Simulation summary

Calculations on a Ga vacancy near the interface of Al2O3 on GaN(0001) (0.8-Å depth in GaN relative to interface 1, (0001) (Ga-polar) GaN face adjoining Al₂O₃, bonded to 3 N plus 1 O atoms) with TASK (remark: one site in one model; a metastable level in HSE06; a broken-symmetry spin state; the same calculation in HSE06 missed its lab check) yield a defect transition level (0/-1) above EV of GaN of 0.55 eV. With HISS, we obtain for near-interface O vacancy in SiO₂/GaN(1-100) (5.4 Å from interface 2 in a-SiO₂, coordinated by 2 Si) (remark: one site in one model; the same calculation in HSE06 missed its lab check) a defect transition level (+2/0) above EV of GaN of 1.01 eV.